Q: What does a learned potential, on slabs that it relaxed and DFT didn't give for FeAlTiO5 in Cm?
A: The average surface energy of the equilibrium crystal shape from slabs relaxed with a machine-learned potential rather than DFT is 1.18 J m-2, the Wulff area fraction of the main facet family from slabs relaxed with a machine-learning potential but not with DFT is 34 %, the flatness of the Wulff polyhedron based on surface slabs relaxed only with a machine-learned force field is 1.09, the elongation of the Wulff construction from slabs optimized with a machine learning interatomic potential but not with DFT is 1.26 and the ECS sphericity from MLFF-relaxed slabs without DFT relaxation is 0.89.

Task: estimate the r²SCAN result for the (11-24) face of CuBaP in #194.
Answer: E$_{surf}$ 0.69 J m-2

Task: estimate the r²SCAN result for D022 Al$_3$Nb.
Answer: bulk modulus B$_0$ 137 GPa

Q: What does r²SCAN give for the (0001) face of TiHf$_2$N in #194 (remark: on the Hf side of (0001), with the saddle 0.70 eV below the gas)?
A: The r2SCAN E$_{act}$ for surface dissociation of H$_2$O (gas-phase initial state) is 0.00 eV.